compound, system, functional, remark, result
amorphous InGaZnO4, metal with a share of the trapped electrons at interstitial H (charge -1; with two electrons trapped on metals), LAK on r2SCAN geometries, such values missed their lab check; a learned potential made the glass; some sites may ionize in a larger cell; some sites aren't minima in HSE06; most sites include a lasting rearrangement of the glass; most sites are probably less stable than at charge +1, average absolute value of e²qQ/h (C_Q) for ⁶⁷Zn at 24 such sites occupied by zinc 23.4 MHz; lower end of the range of ⁶⁷Zn C_Q magnitudes across 24 sites occupied by zinc 13.1 MHz; maximum magnitude of the ⁶⁷Zn quadrupolar coupling constant C_Q over 24 sites where that atom is Zn 48.3 MHz; 1σ scatter of absolute ⁶⁷Zn C_Q values over 24 sites occupied by Zn 8.6 MHz; ⁶⁷Zn quadrupole coupling constant magnitude C_Q averaged over the 20 sites where the ⁶⁷Zn bonds to 3 O 23.5 MHz
amorphous Ga-Zn oxide (Ga:Zn = 2:1), metal atom (of those within 4 Å) whose 1s level changes most at interstitial H (charge +1), r²SCAN, such values missed their lab check; a learned potential made the glass; some sites include a lasting rearrangement of the glass, "average absolute value of e²qQ/h (C_Q) for ⁶⁷Zn at 13 such sites occupied by zinc 26.1 MHz; lower end of the range of ⁶⁷Zn C_Q magnitudes across 13 sites occupied by zinc 10.8 MHz; maximum magnitude of the ⁶⁷Zn quadrupolar coupling constant C_Q over 13 sites where that atom is Zn 42.8 MHz; 1σ scatter of absolute ⁶⁷Zn C_Q values over 13 sites occupied by Zn 8.8 MHz; average magnitude of C_Q(⁷¹Ga) over 19 such Ga sites 18.8 MHz; ⁷¹Ga nuclear quadrupole coupling constant C_Q (smallest absolute value, 19 sites with Ga in that position) 6.7 MHz"
amorphous In-Ga-Zn oxide (In:Ga:Zn = 4:1:1), metal atom (of those within 4 Å) whose 1s level changes most at interstitial H (charge +1), HSE06 on r2SCAN geometries, such values missed their lab check; a learned potential made the glass; some sites include a lasting rearrangement of the glass, average absolute value of e²qQ/h (C_Q) for ⁶⁷Zn at 4 such sites occupied by zinc 24.5 MHz; lower end of the range of ⁶⁷Zn C_Q magnitudes across 4 sites occupied by zinc 14.9 MHz; maximum magnitude of the ⁶⁷Zn quadrupolar coupling constant C_Q over 4 sites where that atom is Zn 30.2 MHz; 1σ scatter of absolute ⁶⁷Zn C_Q values over 4 sites occupied by Zn 6.8 MHz